compound & space group & theory & wavelength (dip in reflectance) [nm] & reflectance (dip in reflectance) [%] \\
\hline
tetragonal La4YSe5 & I4/m, #87 & r2SCAN+rVV10 & 400 & 8 \\
cubic ScRuIn3 & Pm-3m, #221 & r²SCAN & 450 & 46 \\
monoclinic La3Al4Ge2 & C2/m, #12 & r²SCAN & 480 & 43 \\
BaNiO3-type BaTiS3 & - & r²SCAN & 430 & 24 \\
tetragonal TaVIr2 & P4/mmm, #123 & r²SCAN & 590 & 49 \\
tetragonal BaLaSn & I4/mmm, #139 & r²SCAN & 680 & 37 \\
hexagonal Ca3N & P63/mcm, #193 & r2SCAN+rVV10 & 500 & 14 \\
tetragonal Ca2CuZn & P4/mmm, #123 & r²SCAN & 460 & 43 \\
monoclinic TlBa4Bi3O12 & C2/m, #12 & r²SCAN & 610 & 11 \\
BaRuGe3 & I4mm & r²SCAN & 460 & 38 \\
tetragonal Mg2HfZrRh4 & P4/mmm, #123 & r²SCAN & 580 & 32 \\
tetragonal MgZrRuRh & P4mm, #99 & r²SCAN & 480 & 45 \\